Within r2SCAN+rVV10 on rescaled r2SCAN geometries, Cl_i migration in TiSi2 (Fddd, No. 70) (at rest Cl takes a site of Si and pushes that atom out, with a the shortest axis and c the longest) (remark: not checked against measurements; by separate channels that join only at a higher energy) is found to have a diffusion barrier in the (010) plane without zero-point correction of 1.28 eV and an activation energy for migration in the (010) plane including r2SCAN zero-point energy of 1.28 eV.